Calculated properties

| Formula | System | Method | Remark | Initial-state indium 1s core-electron binding energy minus its mean value in the film without defects [eV] | In 1s binding energy shift without final-state effects, relative to the same atom in the absence of the defect [eV] |
|---|---|---|---|---|---|
| low-density amorphous InGaZnO$_{4}$ (4.75 g/cm³) | In atom (bonded to 4 O and 1 H; to 5 O without the defect; 2.15 Å from the defect) at an O vacancy holding one H (charge +1; as H on metal; the missing O was bonded to 2 In and 1 Ga; nearest metals Ga at 1.8 Å, In at 2.3 Å, In at 2.7 Å, Zn at 3.2 Å and In at 3.5 Å) | r2SCAN meta-GGA | not checked against measurements; a learned potential made the glass; without the cell's charged background, about 0.2 eV higher per unit of positive charge; with the core hole its sign may differ | 0.86 | 0.82 |